C6H3I2NTe3 (P-1) by SevenNet-l3i5 (machine-learned potential) (remark: doubtful: it includes the strain energy of another functional's geometry) => enthalpy of formation 0.22 eV/atom
Ni3Sb2 (Ibam) by PBEsol => enthalpy of formation -0.19 eV/atom
Ag2 Sm1 Zn1 (R-3m) by MACE-MPA-0 (machine-learned potential) (remark: doubtful: it relaxed to a cell whose proportions differ from the given one's by over 8%) => enthalpy of formation -0.24 eV/atom
Al1 Ba1 La1 O4 (I4mm) by HSE06 => enthalpy of formation -3.21 eV/atom
ordered AuCd0.5Zn0.5 (P4/mmm), input structure in space group P4/mmm by RPA@r2SCAN => enthalpy of formation -0.24 eV/atom
Ag1 Te2 Y1 (C2/m) by PET-OMAD-S (machine-learned potential) => enthalpy of formation -0.91 eV/atom
Ga3 Ir1 Zr2 (R-3m) by PET-OMat-S (machine-learned potential) => enthalpy of formation -0.63 eV/atom
Al1 Br6 Ca1 (Fm-3m) by PET-MAD-S 1.6 (machine-learned potential) => enthalpy of formation -1.40 eV/atom
Ag1 Ni1 Si1 Sr1 (R3m) by SevenNet-l3i5 (machine-learned potential) => enthalpy of formation -0.31 eV/atom
Ag1 Br2 Cl2 Li1 Tl2 (Pmm2) by PET-OMat-S (machine-learned potential) => enthalpy of formation -1.10 eV/atom
Au5 Rh1 (C2/m) by BLYP (remark: doubtful: it includes the strain energy of another functional's geometry) => enthalpy of formation 0.15 eV/atom
Al4 Br6 C1 O1 (R3m) by SevenNet-0+D3(BJ) (machine-learned potential) => enthalpy of formation -0.76 eV/atom
Co1 Pt2 (I4/mmm) by r2SCAN (remark: doubtful: it includes the strain energy of another functional's geometry) => enthalpy of formation -0.15 eV/atom
Ga4N2PAs (Pmm2) by r2SCAN+D3(BJ) => enthalpy of formation 0.08 eV/atom
ThMn12-type Be12Ti by r2SCAN => enthalpy of formation -0.16 eV/atom
Mg2 P2 Zn1 (Ibam) by PBEsol => enthalpy of formation -0.45 eV/atom
Ga6 N1 Sb5 (P3m1) by PBEsol => enthalpy of formation 0.05 eV/atom
C1 Mo3 N3 Nb1 (P3m1) by PBEsol => enthalpy of formation -0.62 eV/atom
Lu4SiSe3 (I4/mmm) by HSE06 (remark: doubtful: it includes the strain energy of another functional's geometry) => enthalpy of formation -1.62 eV/atom
I6 Mg1 Na1 Sb1 (P312) by PBEsol => enthalpy of formation -0.97 eV/atom
Ag1 Cr1 Pt2 (P4/mmm) by r2SCAN => enthalpy of formation -0.28 eV/atom
Hf2SnSe6 (C2/m) by r2SCAN+rVV10 => enthalpy of formation -1.15 eV/atom
Te6 Ti1 V1 Zr1 (Cm) by rVV10 (remark: not the ground state) => enthalpy of formation -0.54 eV/atom
Cu6 In1 V1 (P4/mmm) by PBEsol (remark: not the ground state) => enthalpy of formation 0.12 eV/atom
Au4 Ba2 Ga1 Zn3 (P-4m2) by r2SCAN => enthalpy of formation -0.57 eV/atom
As2 Ca1 Cu6 (P4/mmm) by PBEsol => enthalpy of formation -0.25 eV/atom
ordered CsPbAs0.5P0.5 (R3m) by r2SCAN => enthalpy of formation -0.43 eV/atom
Ag3In2 (Fddd) by PBEsol => enthalpy of formation 0.02 eV/atom
ZnTa4In5 (P4/mmm) by HSE06 => enthalpy of formation 0.17 eV/atom
Cd4 S3 Se2 Sn1 (R3m) by PBEsol => enthalpy of formation -0.49 eV/atom
Co1 Mn5 (P-62m) by LDA (remark: doubtful: it includes the strain energy of another functional's geometry) => enthalpy of formation -0.07 eV/atom
ordered Cs1.5Na0.5S (P-4m2) by r2SCAN => enthalpy of formation -1.12 eV/atom